We ran rev-vdW-DF2 on an ordered monolayer of the alkyne C8H6 (R-C≡CH → RCC* + ½ H2, R = phenyl) on bare Co(0001) (remark: not checked against measurements; a small difference, which magnifies errors) and found that its ΔE per added molecule (3.17 → 3.81 molecules/nm², ΔE < 0 favorable) is -2.3 eV and its ΔE per added molecule (3.81 → 4.76 molecules/nm², ΔE < 0 favorable) is -2.2 eV.
When an ordered monolayer of the alcohol C12H26O (R-OH → RO* + H*, R = dodecyl, H* on a surface anion) on bare MgO(100) is calculated with rev-vdW-DF2 (remark: not checked against measurements; a small difference, which magnifies errors; at one density or more, protons moved, so the layer isn't quite the equation's product), the ΔE per added molecule (3.25 → 3.79 molecules/nm², ΔE < 0 favorable) is -1.6 eV and the ΔE per added molecule (3.79 → 4.55 molecules/nm², ΔE < 0 favorable) is -2.3 eV.
We ran r²SCAN+rVV10 on rev-vdW-DF2 geometries on an ordered monolayer of the thiol C6H6S (R-SH → RS* + H*, R = phenyl, H* on a surface anion) on bare anatase TiO2(101) (remark: not checked against measurements; a small difference, which magnifies errors; at one density or more, not every molecule is bonded to the surface; at one density or more, protons moved, so the layer isn't quite the equation's product) and found that its ΔE per added molecule (3.45 → 5.17 molecules/nm², ΔE < 0 favorable) is -0.4 eV.
We ran rev-vdW-DF2 on an ordered monolayer of the carboxylic acid C13H23F3O2 (R-COOH → RCOO* + ½ H2, R = 12,12,12-trifluorododecyl) on bare NiAl(110) (remark: not checked against measurements; a small difference, which magnifies errors) and found that its ΔE per added molecule (2.89 → 3.46 molecules/nm², ΔE < 0 favorable) is -2.4 eV and its ΔE per added molecule (3.46 → 4.33 molecules/nm², ΔE < 0 favorable) is -2.7 eV.
We ran optB88-vdW on rev-vdW-DF2 geometries on an ordered monolayer of the thiol C11H24OS (R-SH → RS* + ½ H2, R = 11-hydroxyundecyl) on clean Al(111) single-crystal surface (remark: not checked against measurements; a thicker slab binds a little more weakly; a small difference, which magnifies errors) and found that its ΔE per added molecule (3.63 → 4.15 molecules/nm², ΔE < 0 favorable) is -2.5 eV and its ΔE per added molecule (4.15 → 4.84 molecules/nm², ΔE < 0 favorable) is -2.3 eV.
We ran BEEF-vdW on rev-vdW-DF2 geometries on an ordered monolayer of the thiol C10H5F17S (R-SH → RS* + ½ H2, R = 1H,1H,2H,2H-perfluorodecyl) on clean Pt(111) single-crystal surface (remark: not checked against measurements; a small difference, which magnifies errors) and found that its ΔE per added molecule (2.50 → 3.00 molecules/nm², ΔE < 0 favorable) is -0.7 eV and its ΔE per added molecule (3.00 → 3.75 molecules/nm², ΔE < 0 favorable) is -2.4 eV.
We ran optB88-vdW on rev-vdW-DF2 geometries on an ordered monolayer of the phosphonic acid C11H25O4P (R-PO(OH)2 → RPO3H* + H*, R = 11-hydroxyundecyl, H* on a surface anion) on unpassivated (101̄0) face of wurtzite ZnO (remark: not checked against measurements; a small difference, which magnifies errors; at one density or more, a proton has passed between the heads, so the equation gives their average form) and found that its ΔE per added molecule (2.98 → 3.98 molecules/nm², ΔE < 0 favorable) is -3.8 eV.
We ran BEEF-vdW on rev-vdW-DF2 geometries on an ordered monolayer of the phosphonic acid C18H39O3P (R-PO(OH)2 → RPO3* + H2, R = octadecyl) on clean Rh(111) single-crystal surface (remark: not checked against measurements; a small difference, which magnifies errors) and found that its ΔE per added molecule (3.22 → 4.02 molecules/nm², ΔE < 0 favorable) is -1.9 eV and its ΔE per added molecule (4.02 → 4.60 molecules/nm², ΔE < 0 favorable) is 1.4 eV.